First-principles data

Q: What does PET-OMat-S (machine-learned potential) give for NiPdV [Imm2] (remark: without LO-TO splitting)?
A: The top zone-centre optical mode is 236 cm-1.

Q: What does PET-OMAD-S (machine-learned potential) give for CHfNTa [P4/mmm] (remark: without LO-TO splitting)?
A: The top zone-centre optical mode is 606 cm-1.

Task: estimate the DFT-PBE result for GaO3Sc [R32] (remark: without LO-TO splitting).
Answer: top zone-centre optical mode 625 cm-1

Task: estimate the GFN1-xTB (tight binding) result for Al2AsP [P-4m2] (remark: without LO-TO splitting).
Answer: top zone-centre optical mode 389 cm-1

Q: What does MACE-MPA-0 (machine-learned potential) give for AgAuCuSn [F-43m] (remark: without LO-TO splitting)?
A: The top zone-centre optical mode is 129 cm-1.

Task: estimate the MACE-MPA-0 (machine-learned potential) result for SbAlPAs [P3m1] (remark: without LO-TO splitting).
Answer: top zone-centre optical mode 454 cm-1

Task: estimate the PET-OMat-S (machine-learned potential) result for AlCo8W3 [R3m] (remark: without LO-TO splitting).
Answer: top zone-centre optical mode 411 cm-1

Task: estimate the PET-OMAD-S (machine-learned potential) result for GeSSe2Sn2 [P3m1] (remark: without LO-TO splitting).
Answer: top zone-centre optical mode 201 cm-1

Q: What does DFT-r2SCAN give for BaPd2 [Fd-3m] (at the lattice parameters of CaPd2) (remark: without LO-TO splitting)?
A: The top zone-centre optical mode is 260 cm-1.

Task: estimate the DFT-PBE result for N2TiZr [P4/mmm] (remark: without LO-TO splitting).
Answer: top zone-centre optical mode 549 cm-1

Task: estimate the SevenNet-0 (machine-learned potential) result for B2 AuZn ((001) in-plane biaxial strain of -2.4%) (remark: without LO-TO splitting).
Answer: top zone-centre optical mode 116 cm-1

Task: estimate the DFT-PBEsol result for a nanosheet of PtSe4Sn (under an in-plane biaxial strain of +2%) (remark: without LO-TO splitting).
Answer: top zone-centre optical mode 231 cm-1

Task: estimate the DFT-PBEsol result for GeN2OSi [P2_1] ((010) in-plane biaxial strain of +1.5%, no out-of-plane cell relaxation) (remark: without LO-TO splitting).
Answer: top zone-centre optical mode 972 cm-1

Task: estimate the MACE-MPA-0 (machine-learned potential) result for CoCu [I41/amd] (remark: without LO-TO splitting).
Answer: top zone-centre optical mode 230 cm-1

Task: estimate the PET-OMat-S (machine-learned potential) result for Co12FeMn3 [P4/mmm] (remark: without LO-TO splitting).
Answer: top zone-centre optical mode 292 cm-1

Task: estimate the PET-OMat-S (machine-learned potential) result for NiPtSi [F-43m] (remark: without LO-TO splitting).
Answer: top zone-centre optical mode 263 cm-1